Crystal & Symmetry & Theory & Remark & HSE06-calculated average altermagnetic (AM) splitting of opposite-spin bands [eV] \\
\hline
Mg1 Mn1 O2 & C2/c, no. 15 & a study of an altermagnet's splitting in HSE06 (with PBE+U's k-mesh correction) & - & 0.052 \\
Na1 O6 Pr1 Tc2 & Pmn2$_1$, no. 31 & a study of an altermagnet's splitting in HSE06 (with r²SCAN's k-mesh correction) & from a coarse k-mesh & 0.015 \\
perovskite YCrO$_3$ & - & a study of an altermagnet's splitting in HSE06 (with r²SCAN+U's k-mesh correction) & - & 0.019 \\
Co2(PO4)F & C2/m & a test of r²SCAN+U's magnetic order (no splitting calculated) & - & 0.000 \\
F4 Ni1 Sn1 & Fdd2, no. 43 & a study of an altermagnet's splitting in HSE06 (with r²SCAN+U's k-mesh correction) & - & 0.043 \\
modified pyrochlore RbFe$_2$F$_6$ & - & a test of r²SCAN's magnetic order (no splitting calculated) & - & 0.000 \\
Br4 Mn1 Sn1 & P2$_1$2$_1$2, no. 18 & a study of an altermagnet's splitting in HSE06 (with r²SCAN+U+rVV10's k-mesh correction) & - & 0.037 \\
Mn2 O6 Pt1 & P4$_2$/mnm, no. 136 & a test of r²SCAN+U's magnetic order (no splitting calculated) & - & 0.000 \\
Cl5 K2 Ni1 & P4/mmm, no. 123 & a test of r²SCAN+U+rVV10's magnetic order (no splitting calculated) & - & 0.000 \\
Co1 F6 Mn2 & P4$_2$/mnm, no. 136 & a study of an altermagnet's splitting in HSE06 (with r²SCAN+U's k-mesh correction) & - & 0.046 \\
cubic perovskite KOsO$_3$ & - & a test of r²SCAN+rVV10's magnetic order (no splitting calculated) & - & 0.000 \\
Mn2GeSe4 & P-42m & a test of r²SCAN's magnetic order (no splitting calculated) & - & 0.000 \\
Cr2 Cs1 F6 & P2$_1$2$_1$2$_1$, no. 19 & a study of an altermagnet's splitting in HSE06 (with r²SCAN+rVV10's k-mesh correction) & from a coarse k-mesh & 0.001 \\
RbTaReO6 & Cm & a test of r²SCAN+rVV10's magnetic order (no splitting calculated) & - & 0.000 \\
Ga4 Nb1 O8 & C2/m, no. 12 & a test of r²SCAN's magnetic order (no splitting calculated) & - & 0.000 \\
Cu4O3 & I41/amd & a test of r²SCAN's magnetic order (no splitting calculated) & - & 0.000 \\
BaLaCrTiO6 & F-43m & a test of r²SCAN+U's magnetic order (no splitting calculated) & - & 0.000 \\
Li1 Mn1 O2 & P2$_1$/c, no. 14 & a test of r²SCAN's magnetic order (no splitting calculated) & - & 0.000 \\
DyCoO3 & Pnma & a test of r²SCAN's magnetic order (no splitting calculated) & - & 0.000 \\
Fe1 H1 O2 & I4$_1$md, no. 109 & a study of an altermagnet's splitting in HSE06 (with r²SCAN's k-mesh correction) & - & 0.085 \\
Cl4 W1 & Fdd2, no. 43 & a study of an altermagnet's splitting in HSE06 (with r²SCAN+U+rVV10's k-mesh correction) & - & 0.066 \\
Br4 Co1 Cu2 & I-42m, no. 121 & a test of r²SCAN+U+rVV10's magnetic order (no splitting calculated) & - & 0.000 \\
CuSO4 & C2/c & a study of an altermagnet's splitting in HSE06 (with r²SCAN's k-mesh correction) & from a coarse k-mesh & 0.033 \\
MnCrF4 & I41md & a test of r²SCAN+U's magnetic order (no splitting calculated) & - & 0.000 \\
monoclinic TiO & C2/m & a test of r²SCAN+U's magnetic order (no splitting calculated) & - & 0.000 \\
I1 Li1 Mn1 O6 & P312, no. 149 & a test of r²SCAN's magnetic order (no splitting calculated) & - & 0.000 \\
Fe2 Ge1 Se5 & C2, no. 5 & a study of an altermagnet's splitting in HSE06 (with r²SCAN's k-mesh correction) & from a coarse k-mesh & 0.079 \\
Cr1 F1 Fe1 O4 & C2/c, no. 15 & a test of r²SCAN+U's magnetic order (no splitting calculated) & - & 0.000 \\
Cu1 F2 H2 Mn1 O2 & Cc, no. 9 & a study of an altermagnet's splitting in HSE06 (with r²SCAN's k-mesh correction) & from a coarse k-mesh & 0.075 \\
H2 Ni1 O2 & P-3m1, no. 164 & a test of r²SCAN+U+rVV10's magnetic order (no splitting calculated) & - & 0.000 \\
InTiBr3 & C2/m & a test of r²SCAN+U+rVV10's magnetic order (no splitting calculated) & - & 0.000 \\
Cl3 Co1 Cs1 & P6$_3$/mmc, no. 194 & a test of r²SCAN+U+rVV10's magnetic order (no splitting calculated) & - & 0.000 \\